DFT results

According to r²SCAN, an O atom (bonded to 3 Ga; 2.46 Å from the defect) at an O vacancy holding two H (charge 0; as two H on metals; the missing O was bonded to 3 Ga; nearest metals Ga at 2.0 Å, Ga at 2.1 Å, Ga at 2.5 Å, Ga at 3.4 Å and In at 3.5 Å) in amorphous In-Ga oxide (In:Ga = 1:5) (remark: not checked against measurements; a learned potential made the glass; with the core hole its sign may differ) has an O 1s binding energy shift in the initial-state approximation, relative to the O mean in the pristine film of -0.22 eV and an O 1s binding energy shift without final-state effects, relative to the same atom in the absence of the defect of -0.10 eV.
According to r²SCAN, an O atom (bonded to 1 In, 1 Ga and 2 Zn; 3.11 Å from the defect) at an O vacancy (charge +2; the missing O was bonded to 2 In, 1 Ga and 1 Zn; nearest metals Zn at 2.2 Å, Ga at 2.3 Å, In at 2.5 Å, In at 2.5 Å and Ga at 3.2 Å) in amorphous In-Ga-Zn oxide (In:Ga:Zn = 4:1:1) (remark: not checked against measurements; a learned potential made the glass; includes a lasting rearrangement of the glass; without the cell's charged background, about 0.2 eV higher per unit of positive charge; with the core hole its sign may differ) has an O 1s binding energy shift in the initial-state approximation, relative to the O mean in the pristine film of -0.03 eV and an O 1s binding energy shift without final-state effects, relative to the same atom in the absence of the defect of -0.17 eV.
At the r²SCAN level, an O atom (bonded to 3 Ga; 2.77 Å from the defect) at an O vacancy (charge 0; the missing O was bonded to 3 Ga; nearest metals Ga at 1.5 Å, Ga at 1.6 Å, Ga at 2.1 Å, Ga at 3.2 Å and Ga at 3.4 Å) in amorphous Ga₂O₃ (remark: not checked against measurements; a learned potential made the glass; with the core hole its sign may differ) shows an O 1s binding energy shift in the initial-state approximation, relative to the O mean in the pristine film of 0.11 eV and an O 1s binding energy shift without final-state effects, relative to the same atom in the absence of the defect of 0.09 eV.
According to r²SCAN, an O atom (bonded to 3 In; 3.86 Å from the defect) at an O vacancy holding one H (charge -1; as H on metal; the missing O was bonded to 4 In; nearest metals In at 2.0 Å, In at 2.2 Å, In at 2.4 Å, In at 2.6 Å and Ga at 3.4 Å) in amorphous In-Ga-O with In:Ga = 2:1 (remark: not checked against measurements; a learned potential made the glass; it may ionize in a larger cell; metals trap two of the electrons, and in HSE06 such forms are almost never as stable as charge +1; includes a lasting rearrangement of the glass; without the cell's charged background, about 0.2 eV higher per unit of positive charge; with the core hole its sign may differ) has an O 1s binding energy shift in the initial-state approximation, relative to the O mean in the pristine film of -0.14 eV and an O 1s binding energy shift without final-state effects, relative to the same atom in the absence of the defect of 0.27 eV.